DFT results

1. La-Ag-Tl-Cd compound La2Ag4TlCd in P4/mmm: r2SCAN mean atomic volume 23.6 Å³/atom